Calculated properties

DD-RSH-CAM gives an Au_i center in polar orthorhombic ZrO2 (remark: the guest may have taken a host atom's site) a nearest-neighbor Au-O distance (charge state -1) of 2.35 Å.
PBEsol + dilute-defect thermodynamics with r2SCAN vibrations gives a V_Lu center in LuSi (Cmcm, no. 63) (remark: the same calculation in r2SCAN missed its lab check on diffusion in compounds) a lg cd at thermal equilibrium, 400 °C, stoichiometric material, cd per lattice site of -16.3, a log10 of the equilibrium defect site fraction (per lattice site) at 400 °C, 0.2 at.% Lu excess of -30.1 and a log10 of the equilibrium defect site fraction (per lattice site) at 400 °C, 0.2 at.% Si excess of -9.0.
B2GP-PLYP-D3(BJ)//ωB97X-D3(BJ) predicts that the gas-phase ion-pair formation e⁻ + ZnEt2(py) → ZnEt(py)⁺ + C2H5⁻ + e⁻ (py: pyridine) (remark: not checked against measurements) has a thermodynamic energy threshold E_thr at 0 K of 7.63 eV.
B2GP-PLYP-D3(BJ)//ωB97X-D3(BJ) predicts that the Zn(SiH3) + SiH3 dissociation channel of the isolated Zn(SiH3)2 molecule (remark: not checked against measurements) has a bond strength (BDE, 0 K) of 2.78 eV.